Within B3LYP-D4/C-PCM, Si–O bond cleavage in Si(OH)3-OSi(OH)3 (a cluster model of SiO2) by H2SO4 in aqueous solution (explicit solvation by 3 extra waters, 1 molar etchant in preassociated form, associative channel) (remark: this method missed its lab check) is found to have a ΔG(lower → upper point) at T = 25 °C using the barrier-determining pair from ωB97M-V of 62.7 kJ/mol.
wurtzite-structure AlN with 4.17% of its cation sites occupied by B ((0001) thin film under -2% biaxial strain, one quasirandom Al46B2N48 supercell) was studied in r²SCAN (remark: the same calculation in r2SCAN+rVV10 missed its lab check), where its high-frequency dielectric constant perpendicular to the c axis equals 4.17 and its εzz^∞ (z ∥ c) equals 4.41.
Within RPBE//r2SCAN+rVV10, the etch step *HfF + HF(g) → *HfF-F + H (on 1 O) (HF splitting its H-F bond; once the site has reacted with 1 HF) on bare (-111) surface of monoclinic HfO2 (1.31 nm² surface cell) (remark: not checked against measurements; a higher saddle may lie on the way; the saddle covers only a later part of the step; the saddle covers only part of the step) is found to have an Ea,rev of 0.00 eV.
gaseous WCl2⁺ (quartet, cation of: tungsten dichloride) was studied in ωB97X-D3(BJ), where its zero-point energy correction equals 0.064 eV.